Q: What does r2SCAN+SOC give for Pd1 Ru1 Sc2 (space group P4/mmm)?
A: The N(E) within ~0.2 eV of E<sub>F</sub> is 0.274 states/eV per atom.

Task: estimate the r2SCAN+SOC result for Ba1 Cu1 Si1 (space group P6<sub>3</sub>/mmc).
Answer: N(E) within ~0.2 eV of E<sub>F</sub> 0.649 states/eV per atom

Q: What does PBEsol give for CaF2-type PtGa<sub>2</sub> (uniaxial strain ∥ [001]: +2%)?
A: The N(E) within ~0.2 eV of E<sub>F</sub> is 0.380 states/eV per atom, the Fermi velocity averaged over the Fermi surface is 10.49 10⁵ m/s, the isotropically averaged Drude plasma energy is 8.293 eV, the ħω_p,ab is 8.144 eV, the Drude plasma energy ħω_p along the c axis is 8.583 eV and the direction-averaged ρλ is 8.045 10⁻¹⁶ Ω m².

Q: What does PBEsol give for Al3 As1 In1 N3 (space group R3m)?
A: The N(E) within ~0.2 eV of E<sub>F</sub> is 0.142 states/eV per atom.

Q: What does r2SCAN give for N4 V3 W1 (space group Pmm2) (at the lattice parameters of WMo<sub>3</sub>N<sub>4</sub>)?
A: The N(E) within ~0.2 eV of E<sub>F</sub> is 0.426 states/eV per atom.

Task: estimate the HSE06 result for S1 Se1 Te4 Zr3 (space group P3m1) ((0001)-plane biaxial strain: -1%).
Answer: N(E) within ~0.2 eV of E<sub>F</sub> 0.117 states/eV per atom

Q: What does PBEsol give for ZnInCd3 (space group Cm) (on the lattice of ZnInGa3)?
A: The N(E) within ~0.2 eV of E<sub>F</sub> is 0.402 states/eV per atom.

Task: estimate the rMS-RPBEl result for Heusler Rh<sub>2</sub>CuSn.
Answer: N(E) within ~0.2 eV of E<sub>F</sub> 0.400 states/eV per atom and Fermi velocity averaged over the Fermi surface 5.167 10⁵ m/s